| formula | symmetry | theory | result |
|---|---|---|---|
| B2PSb | P-4m2 | PET-MAD-S 1.6 (machine-learned potential) | average κ_L at room temperature 193.3 W/(m·K); κ_lat ⊥ c at room temperature 209.7 W/(m·K); c-axis lattice thermal conductivity at room temperature 160.4 W/(m·K); Tr(κ_L)/3 at room temperature with zero isotopic mass variance 256.1 W/(m·K) |
| Br4I2Rb2Te | C2/m | PBEsol | average electron effective mass 0.40 m_0 |